DFT results

crystal & symmetry & system & functional & remark & result \\
\hline
ordered Ga$_{0.75}$Al$_{0.25}$P & P-43m & Sr substitutional on Al (SrAl), chemically ordered alloy & HSE06 hybrid DFT & not checked against measurements & zero-phonon transition energy for electron capture by the q = 0 defect 1.62 eV; reorganization energy for electron capture by the q = 0 defect 0.19 eV; mean energy of the phonons coupled to electron capture by a center of charge 0 27 meV; classical barrier height E$_{b}$ for radiationless electron capture at defect charge 0 2.75 eV; vertical emission energy for radiative electron capture by the 0 state 1.44 eV; PL FWHM (300 K, electron capture, initial charge 0) 0.24 eV \\
the reaction SiCl2* → SiCl* + Cl* on Co/Si-terminated CoSi2(110) & - & - & rev-vdW-DF2 & this method missed its lab check & energy barrier for the surface reaction from the adsorbed initial state 0.34 eV; apparent activation energy relative to the gas-phase reactant -1.83 eV \\
chlorinated monoclinic HfO$_{2}$(-111) (2.3 terminal Cl nm⁻², 6.9 bridging Cl nm⁻²) & - & recoil ejection of HfCl from the surface, collective outward-normal kick to HfCl including bridging ligands, 4 Hf-O, 2 Hf-Cl and 2 Cl-Hf surface bonds, Hf 2.16 Å below the highest atom, 1.31 nm² cell, 0 K & RPBE on r2SCAN geometries & not checked against measurements & energy to remove a neutral HfCl fragment to infinity without any relaxation 16.14 eV \\
an O vacancy holding one H in amorphous In-Sn-Zn oxide (In:Sn:Zn = 3:1:2) & - & mean over sites & DD-PBE0 & a learned potential made the glass; not checked against measurements & insertion energy per H into the vacancy from H$_{2}$ gas, empty charge state 0, filled charge state +1, E$_{F}$ = CBM (negative means favourable) -0.35 eV; insertion energy per H into the vacancy from H$_{2}$ gas, empty charge state +2, filled charge state +1, E$_{F}$ = CBM (negative means favourable) -0.33 eV \\
α-cristobalite SiO2(101) with 4.9 single silanols per nm² & - & band of the O-H stretch of weakly hydrogen-bonded OH bonded to Si (one mode per cell) at the reacting site before the step O-HfCl3* + iPrOH → O-HfCl2(OiPr)* + HCl (earlier: HfCl4 binds at O-H and loses Cl as HCl), 1.6 nm² cell & DFT (PBEsol) & - & mean bond distance of the stretching bonds 0.977 Å \\
amorphous CaMgSi2O6 & - & reaction Si-O + HF → Si-F + H-O of one molecule with one Si-O bond, at one 1.65 Å bond picked as typical, with the attacked Si bonded to 4 O, and the leaving O to 2 Si at an angle of 121° to the bond, with the molecule beside it, before it reacts & r2SCAN+rVV10 & a learned potential made the glass; other bonds change too & d(Si–O) between the attacked and leaving atoms 1.67 Å; r(Si_attacked–F_molecule) 3.64 Å; internuclear distance r from the transferred H to the F of the attacking molecule 1.05 Å; O(leaving)–H(transferred) distance 1.30 Å \\
hydroxylated (0001) surface of hexagonal La$_{2}$O$_{3}$ with 10.0 OH groups per nm² & - & reaction O-H* + O-ZrCl3* → (O)2ZrCl2* + HCl (later ligand exchange; following O-H* + ZrCl4 → O-ZrCl3* + HCl; the grafted Zr is bonded to one O and two OH of the surface), surface supercell of 1.20 nm² & HSE06-D3(BJ)//r2SCAN+rVV10 & not checked against measurements & overall reaction energy to separated products, best site found 1.80 eV \\
amorphous SiO_x network with stoichiometry x = 1.75 (represented by Si$_{40}$O$_{70}$) & - & one He atom, most stable location in one simulation box, center-to-nearest-atom distance in undisturbed glass: 3.16 Å, shortest contact: He···O 3.15 Å & PBE0-D3(BJ) on r2SCAN+rVV10 geometries & not checked against measurements; the glass is a bond-switching model & energy of solution from the gas phase (negative if energetically favourable) -0.04 eV \\